| crystal | symmetry | system | theory | theoretical band gap [eV] | experiment |
|---|---|---|---|---|---|
| HfWO4 | Cmmm, orthorhombic | -0.5% biaxial strain in the (001) plane | r2SCAN+rVV10 | 0.00 | - |
| geversite (platinum diantimonide) | - | - | HSE03 | 0.00 | band gap 0.11 eV (pyrite) |
| monoclinic sodium hydroxide | P2_1/m, monoclinic | -3% uniaxial strain along [100], other dimensions held | HSE06@PBE | 4.63 | - |
| Sr2ZrGeO6 | Fm-3m, cubic | - | PBEsol+U | 4.30 | - |
| GeSiO4 | P2_1/c, monoclinic | - | HSE06@PBE | 4.55 | - |
| RuCoNi | Cm, monoclinic | +2.4% biaxial strain in the (100) plane | revTPSS | 0.00 | - |
| Mn2SnS4 | Cmmm | - | GGA-PBE | 0.00 | - |
| Fe2P-type barium chloride | - | - | HSE06@PBE | 5.85 | - |
| NiAl2 | C2/m | -2.25% biaxial strain in the (001) plane | GGA-PBE | 0.00 | - |
| Al5BN6 | P3m1 | at 2.5 GPa | PBE0@PBE | 6.35 | - |
| WMoSe3Te | P3m1, trigonal | -4.5% uniaxial strain along [1-100] | HSE06@PBE | 1.13 | - |
| TiMoIr3Co3 | Pm, monoclinic | - | optB88-vdW | 0.00 | - |
| Al2PAs | R3m | +1% biaxial strain in the (0001) plane, other dimensions held | HSE06@PBE | 2.12 | - |
| gallium(III) selenide (Ga2Se3) | Cc, monoclinic | on the lattice of Ga2S3 | HSE06@PBE | 1.91 | unstrained Ga2Se3 (phase not stated): band gap 1.9 eV |
| B2Te5 | I4/m | - | optB88-vdW | 0.65 | - |
| Sc3Fe2Si3 | Cmcm, orthorhombic | - | DFT-LDA | 0.00 | - |
| GeBrI | - | freestanding sheet, +1.5% biaxial strain in its plane | GGA-PBEsol | 2.15 | - |
| yttrium oxyorthogermanate (Y2GeO5) | C2/c, monoclinic | - | HSE06@PBE | 5.91 | - |
| Y2GaInN4 | I-4m2, tetragonal | - | HSEsol | 2.34 | - |
| KBiGe2O6 | I-42m, tetragonal | on the lattice of KBiHf2O6 | HSEsol | 1.11 | - |
| SrC2N2S2 | C2/c, monoclinic | -0.8% uniaxial strain along [010] | LAK | 4.20 | - |
| Pb2HfTiO6 | R3m, rhombohedral | - | GW (G0W0 from PBE) | 3.84 | - |
| KBiCl4 | - | freestanding sheet, on the lattice of AgBiCl4 | HSE06@PBE | 3.83 | - |
| BaAl2SnO6 | R32, rhombohedral | - | HSE06@PBE | 1.67 | - |